First-principles data

bare TiN(100) surface versus an amorphous SiO2 surface with 4.1 OH per nm², initial uptake of WCl5 after the inhibitor aniline (100 Pa; a layer with a one-molecule gap in each cell wherever it stays), precursor gas at 10 Pa by transition-state theory on optB88-vdW//r2SCAN+rVV10 (no better than guessing on published processes) (remark: r2SCAN+rVV10 missed its lab check on sticking probabilities; first steps on ideal surfaces, not a film's selectivity; one patch of a glass that a learned potential made; the slab has a lower form; this approach missed its lab check on selectivity; uptake on TiN(100) is rough) → log₁₀ of the uptake selectivity ratio, TiN(100) over SiO2, at 250 °C 0.1, log₁₀ of the uptake selectivity ratio, TiN(100) over SiO2, at 400 °C 0.7, log₁₀ of the uptake selectivity ratio, TiN(100) over SiO2, at 550 °C 1.2